First-principles data

We ran r2SCAN+rVV10 on a single Cu adatom on the bare anatase TiO2(101) surface (remark: this method missed its lab check on metal adatoms) and found that its E_ads (vs. isolated atom, negative = bound) is -2.545 eV.